F2 S1 Sc2 Se1 [P21/m], 4 + 4 superlattice by DFT-HSE06 → mean interatomic distance between sulfur and its 13 nearest neighbouring atoms 2.920 angstrom, mean interatomic distance between selenium and its 13 nearest neighbouring atoms 2.973 angstrom